DFT results

[HSE06+SOC] Na2YbCdSb2 (Pmc2_1, orthorhombic), electrons in the conduction band: absolute Seebeck coefficient S(T = 900 K) at doping level N = 1e+18 cm⁻³ = -388 μV K⁻¹, absolute Seebeck coefficient S(T = 900 K) at doping level N = 1e+19 cm⁻³ = -413 μV K⁻¹, absolute Seebeck coefficient S(T = 900 K) at doping level N = 1e+20 cm⁻³ = -238 μV K⁻¹, absolute Seebeck coefficient S(T = 900 K) at doping level N = 1e+21 cm⁻³ = -101 μV K⁻¹
[HSE06+SOC] BaSrGaGeN (P2_1/m, monoclinic), holes in the valence band: absolute Seebeck coefficient S(T = 900 K) at doping level N = 1e+18 cm⁻³ = 130 μV K⁻¹, absolute Seebeck coefficient S(T = 900 K) at doping level N = 1e+19 cm⁻³ = 219 μV K⁻¹, absolute Seebeck coefficient S(T = 900 K) at doping level N = 1e+20 cm⁻³ = 200 μV K⁻¹, absolute Seebeck coefficient S(T = 900 K) at doping level N = 1e+21 cm⁻³ = 54 μV K⁻¹
[HSE06+SOC] Sr2As6O11 (P1, triclinic), holes in the valence band: absolute Seebeck coefficient S(T = 900 K) at doping level N = 1e+18 cm⁻³ = 733 μV K⁻¹, absolute Seebeck coefficient S(T = 900 K) at doping level N = 1e+19 cm⁻³ = 534 μV K⁻¹, absolute Seebeck coefficient S(T = 900 K) at doping level N = 1e+20 cm⁻³ = 336 μV K⁻¹, absolute Seebeck coefficient S(T = 900 K) at doping level N = 1e+21 cm⁻³ = 141 μV K⁻¹
[r²SCAN+SOC] Hg3S2F2 (I2_13, cubic), holes in the valence band: absolute Seebeck coefficient S(T = 900 K) at doping level N = 1e+18 cm⁻³ = 839 μV K⁻¹, absolute Seebeck coefficient S(T = 900 K) at doping level N = 1e+19 cm⁻³ = 641 μV K⁻¹, absolute Seebeck coefficient S(T = 900 K) at doping level N = 1e+20 cm⁻³ = 442 μV K⁻¹, absolute Seebeck coefficient S(T = 900 K) at doping level N = 1e+21 cm⁻³ = 243 μV K⁻¹
[r²SCAN+SOC] AgCuZrTe3 (C2/m, monoclinic), electrons in the conduction band (remark: The undoped crystal's own electrons and holes change the coefficient by 10 μV/K or more up to 10¹⁸ per cm³ at 300 K, up to 10¹⁹ at 600 K and up to 10²⁰ at 900 K, and the second set's often at heavier doping and lower temperature too. Those values, of which some even have their sign reversed, hang on the gap, and on giving electrons and holes the same relaxation time. r2SCAN usually makes a gap too narrow. HSE06 gives these bands a gap of 0.54 eV): absolute Seebeck coefficient S(T = 900 K) at doping level N = 1e+18 cm⁻³ = 19 μV K⁻¹, absolute Seebeck coefficient S(T = 900 K) at doping level N = 1e+19 cm⁻³ = -24 μV K⁻¹, absolute Seebeck coefficient S(T = 900 K) at doping level N = 1e+20 cm⁻³ = -210 μV K⁻¹, absolute Seebeck coefficient S(T = 900 K) at doping level N = 1e+21 cm⁻³ = -88 μV K⁻¹
[r²SCAN+SOC] Zn2SnSiN4 (Pmn2_1, orthorhombic), holes in the valence band: absolute Seebeck coefficient S(T = 900 K) at doping level N = 1e+18 cm⁻³ = 751 μV K⁻¹, absolute Seebeck coefficient S(T = 900 K) at doping level N = 1e+19 cm⁻³ = 553 μV K⁻¹, absolute Seebeck coefficient S(T = 900 K) at doping level N = 1e+20 cm⁻³ = 356 μV K⁻¹, absolute Seebeck coefficient S(T = 900 K) at doping level N = 1e+21 cm⁻³ = 167 μV K⁻¹
[HSE06+SOC] M-YTaO4 (C2/c, monoclinic), electrons in the conduction band: absolute Seebeck coefficient S(T = 900 K) at doping level N = 1e+18 cm⁻³ = -771 μV K⁻¹, absolute Seebeck coefficient S(T = 900 K) at doping level N = 1e+19 cm⁻³ = -572 μV K⁻¹, absolute Seebeck coefficient S(T = 900 K) at doping level N = 1e+20 cm⁻³ = -375 μV K⁻¹, absolute Seebeck coefficient S(T = 900 K) at doping level N = 1e+21 cm⁻³ = -183 μV K⁻¹
[r²SCAN+SOC] orthorhombic CaZrO3 (Pnma), holes: absolute Seebeck coefficient S(T = 900 K) at doping level N = 1e+18 cm⁻³ = 916 μV K⁻¹, absolute Seebeck coefficient S(T = 900 K) at doping level N = 1e+19 cm⁻³ = 718 μV K⁻¹, absolute Seebeck coefficient S(T = 900 K) at doping level N = 1e+20 cm⁻³ = 520 μV K⁻¹, absolute Seebeck coefficient S(T = 900 K) at doping level N = 1e+21 cm⁻³ = 324 μV K⁻¹